Crystal  Symmetry  System  Method  Remark  Result  observed
tetragonal BaNi2As2  I4/mmm  (101) surface, 3.8 Å film  DFT-PBEsol  -  surface energy σ 0.78 J/m²  -
Sr-åkermanite (Sr2MgSi2O7)  P-42_1m  -  LAK  -  ΔHf -3.30 eV atom⁻¹  formation enthalpy = -921.74 kcal/mol, or -3.3309 eV/atom (298 K)
Nb2 S3 Se5 W2  P3m1  Cl_Se (site 3 of 5), 20% Cl  GFN1-xTB (tight binding)  -  average DOS within approximately ±0.4 eV of the Fermi level 0.429 states/eV per atom  -
Sb2Se2Te  R3m  sheet, 3 layers  PBE0@PBE  doubtful: the step to a band edge, which was taken from another method's bands, may not hold here  calculated minimum direct band gap 0.673 eV  -
Hf2 N2 O1  C2/c  (001) surface plane, 7.2 Å film  LAK  doubtful: it includes the strain energy of another functional's geometry  surface energy σ 1.64 J/m²  -
Bi1 Sb1 Te3  P2/m  2D sheet, 1 layer  r2SCAN+D3(BJ)  -  me* 0.11 mₑ  -
SiSn  P-6m2  (0001) surface, 7.0 Å film, hydrogen-capped  RPBE  -  electron affinity χ 3.86 eV  -
Bi1 Na1 S1 Se1  R3m  (11-20) surface plane, 6.1 Å film  HSE06@PBE  -  calculated energy band gap 1.27 eV  -